{"compound": "CsMoAsO6", "space_group": "Pnma", "method": "DFT-r2SCAN", "formation energy [eV/atom]": -1.9}
{"compound": "AlB2-type TiB2", "space_group": "P6/mmm", "method": "DFT-r2SCAN", "phonon-limited resistivity at 300 K along the best direction [μΩ cm]": 6.21, "ratio of the highest to the lowest resistivity by direction": 1.28, "phonon-limited resistivity at 77 K by Ziman's formula in r2SCAN [μΩ cm]": 0.18, "rise of the phonon-limited resistivity with temperature at 300 K in r2SCAN [% per K]": 0.55, "Drude lifetime of the electrons at 300 K in r2SCAN [fs]": 51.6, "plasma energy in r2SCAN [eV]": 3.76}
{"compound": "MgSb2O6", "space_group": "P42/mnm", "method": "DFT-r2SCAN", "density [g/cm³]": 5.99, "energy above competing phases [meV/atom]": -139, "cohesive energy [eV/atom]": 4.60, "lab value": "density = 5.7 g/cm³ (bystromite, natural mineral)"}
{"compound": "Rb4CaSb2", "space_group": "R-3m", "method": "r2SCAN+rVV10", "formation energy [eV/atom]": -0.5}